Computed values

antifluorite dipotassium monoxide was studied in the RPA on two polymorphs, where its RPA correction to the energy relative to the starting structure equals 0.0 meV per atom and its E_RPA − E_RPA(start) equals 0.0 meV per atom.